| crystal | space group | functional | remark | softest optical mode frequency at q = 0 (negative if unstable) [cm^-1] |
|---|---|---|---|---|
| RbNaTe | P4/nmm | SevenNet-0 (machine-learned potential) | doubtful: it relaxed to a cell whose proportions differ from the given one's by over 8% | 43.99 |